Computed values

Within PBE+D3(BJ), AuCl4Ga [C2/m, no. 12] is found to have an electron band mass of 0.43 m0.
MgHgZnTe3 [Imm2] (+2% uniaxial strain along [010]) was studied in DFT (LDA), where its electron band mass equals 0.06 m0.
Within DFT-PBE, Mn2O7Ta2 [Fd-3m, no. 227] ((001) biaxial strain, ε = -0.8%) (remark: not the ground state) is found to have an electron band mass of 0.42 m0.
A sheet of Hf2ZrS6 (+1% biaxial strain in its plane) was studied in DFT-PBEsol (remark: doubtful), where its electron band mass equals 0.46 m0.